Within HSE06, chalcopyrite LiInTe₂ is found to have an electronic permittivity of 6.25, a refractive index of 2.50, a birefringence of 0.076, a reflectance below the gap of 0.184 and an electronic polarisability of 19.8 Å³ per formula unit. Within r²SCAN+rVV10, AsSBr (space group P2₁/c) (remark: without LO-TO splitting) is found to have a highest zone-center phonon frequency of 380 cm⁻¹. Within HSE06 with spin–orbit coupling, electrons in Cd4SiS6 (space group Cc) is found to have a Seebeck coefficient at 300 K (doping 1e+18 per cm³) of -304 μV/K, a Seebeck coefficient at 300 K (doping 1e+19 per cm³) of -128 μV/K and a Seebeck coefficient at 300 K (doping 1e+20 per cm³) of -35 μV/K. P-type transport in HgIn₂S₄ (space group Fd3̄m) was studied in HSE06 with spin–orbit coupling, where its Seebeck coefficient at 300 K (doping 1e+18 per cm³) equals 705 μV/K, its Seebeck coefficient at 300 K (doping 1e+19 per cm³) equals 507 μV/K, its Seebeck coefficient at 300 K (doping 1e+20 per cm³) equals 309 μV/K and its Seebeck coefficient at 300 K (doping 1e+21 per cm³) equals 119 μV/K.